Computed values

diamond cubic Si, S-vacancy complex, total spin moment of 1 μB in the +1 charge state and 0 μB in the 0 charge state
functional: DD-r2SCAN
remark: the spin is unsure; a lower electronic state was found; such values missed their lab check
Eem^vert (e⁻ capture, initial q = +1): 0.28 eV
vertical excitation energy from the defect level to the CBM, initial charge state 0: 0.84 eV
vertical emission energy for radiative hole capture at charge state 0: 0.31 eV
vertical photoionization energy for hole emission from charge state +1: 0.87 eV

monoclinic HfO2 (space group P2_1/c), Ni dopant on a Hf site, total spin moment of 1 μB in the +1 charge state and 2 μB in the 0 charge state
functional: hybrid DFT (HSE06)
remark: the same atoms are lower as another defect; the spin is unsure; such energies were too low in their lab check
Eem^vert (e⁻ capture, initial q = +1): 3.90 eV

4H-SiC, Cl dopant on a C site next to a C-site vacancy, hexagonal–hexagonal C site pair, spin magnetic moment 1 μB at charge +2 and 0 μB at charge +1, in a higher-lying local minimum at charge +2
functional: DD-r2SCAN
remark: such values missed their lab check
Eem^vert (e⁻ capture, initial q = +2): 1.51 eV
vertical excitation energy from the defect level to the CBM, initial charge state +1: 2.59 eV
vertical emission energy for radiative hole capture at charge state +1: 0.91 eV
vertical photoionization energy for hole emission from charge state +2: 1.99 eV

beta-Si3N4 (space group P63/m), Si on N's site next to a vacancy of N, on the N site with 3 Si neighbours at a mean 1.73 Å and the N site with 3 Si neighbours at a mean 1.74 Å, net spin 0 μB at charge 0 and 1 μB at charge -1, in a metastable form at charge -1
functional: DD-r2SCAN
remark: one charge is never the lowest (negative U); such values missed their lab check
Eem^vert (e⁻ capture, initial q = 0): 1.87 eV
vertical excitation energy from the defect level to the CBM, initial charge state -1: 3.44 eV
vertical emission energy for radiative hole capture at charge state -1: 3.51 eV
vertical photoionization energy for hole emission from charge state 0: 5.08 eV

low quartz (SiO2), Sn dopant on a Si site, total spin moment of 0 μB in the 0 charge state and 1 μB in the -1 charge state
functional: DD-r2SCAN
remark: the same atoms are lower as another defect; such values missed their lab check
Eem^vert (e⁻ capture, initial q = 0): 0.67 eV
vertical excitation energy from the defect level to the CBM, initial charge state -1: 4.85 eV
vertical emission energy for radiative hole capture at charge state -1: 5.73 eV
vertical photoionization energy for hole emission from charge state 0: 9.91 eV

wurtzite GaN (space group P63mc), Co on Ga's site, net spin 5 μB at charge +1 and 4 μB at charge 0
functional: hybrid DFT (HSE06)
remark: such energies were too low in their lab check
Eem^vert (e⁻ capture, initial q = +1): 2.71 eV
vertical photoionization energy for hole emission from charge state +1: 0.51 eV

InGaZnO4 (space group P2/m), N dopant on an O site, no cation disorder, O site with first shell of 2 Ga + 2 Zn at mean distance 1.99 Å, net spin moment 2 μB in charge state +3 and 1 μB in charge state +2
functional: HISS
remark: one charge is never the lowest (negative U); the spin is unsure; an unsure charge correction; such values missed their lab check
Eem^vert (e⁻ capture, initial q = +3): 0.69 eV
vertical excitation energy from the defect level to the CBM, initial charge state +2: 4.01 eV
vertical photoionization energy for hole emission from charge state +3: 3.35 eV